Simulation summary

When the reaction Ru(EtCp)2 → C14H17Ru* + H* (by C-H scission; Ru(EtCp)2 = bis(ethylcyclopentadienyl)ruthenium) at a full inhibitor layer of pentanenitrile (bound by BuCN → C5H8N* + ½ H2; 2.5 per nm²), less one molecule per cell, on bare Ru(0001) surface (slab cell with a surface area of 1.57 nm²) is calculated with r2SCAN+rVV10, the C–H distance between the reacting atoms in the transition state is 1.47 Å, the H–Ru distance between the reacting atoms in the transition state is 1.74 Å and the C–Ru distance between the reacting atoms in the transition state is 2.22 Å.